{"compound": "BaSb5O8", "space_group": "P4/m", "method": "r2SCAN-L", "electronic DOS in a window of about ±0.4 eV centered on the Fermi energy [states/eV per atom]": 0.180}
{"compound": "ordered WTe1.75S0.25", "space_group": "Pm", "method": "HSEsol", "electronic DOS in a window of about ±0.4 eV centered on the Fermi energy [states/eV per atom]": 0.144}